First-principles data

Within r2SCAN meta-GGA, a near-interfacial O vacancy in the HfO2/GaAs(001) heterostructure (Ga-terminated substrate) (5.7 Å into the amorphous HfO2 from interface 2, the lower cation-terminated (001) face of GaAs against HfO2, at a site bonded to 3 Hf) (remark: one site in one model; one charge is only metastable; includes a wider rearrangement of the stack; the defect moves or rebonds away from this site; not converged with the cell's size; a lower structure may be missing; the same calculation in HSE06 missed its lab check) is found to have a thermodynamic charge transition level ε(+2/+1) referenced to the GaAs valence band maximum of 2.01 eV.
Within r2SCAN meta-GGA, the Ga vacancy (V_Ga) near the Al2O3/Ga-terminated GaAs(001) interface (at 3.2 Å into GaAs off interface 1, the cation-terminated GaAs (001) upper face bordering Al2O3, with bonds to 4 As) (remark: one site in one model; a metastable level in HSE06; includes a wider rearrangement of the stack; the defect moves or rebonds away from this site; not converged with the cell's size; the same calculation in HSE06 missed its lab check) is found to have a thermodynamic charge transition level ε(+3/+2) referenced to the GaAs valence band maximum of 0.08 eV.
Within HISS, a P vacancy near the interface of pseudomorphic In0.5Ga0.5P on GaAs(001) (6.3 Å into the In0.5Ga0.5P from interface 1, at a site bonded to 2 Ga + 2 In) (remark: one site in one model; includes a wider rearrangement of the stack; the same calculation in HSE06 missed its lab check) is found to have a thermodynamic charge transition level ε(-1/-3) referenced to the GaAs valence band maximum of 1.52 eV.